Simulation summary

amorphous InGaZnO<sub>4</sub>, O atom (bonded to 2 In, 1 Ga and 1 Zn at 1.93 to 2.34 Å), defect-free, quenched sample 1 / r²SCAN (remark: such values missed their lab check; a learned potential made the glass) / electric quadrupole coupling constant C_Q of the O-17 nucleus 4.84 MHz / quadrupole asymmetry parameter η 0.54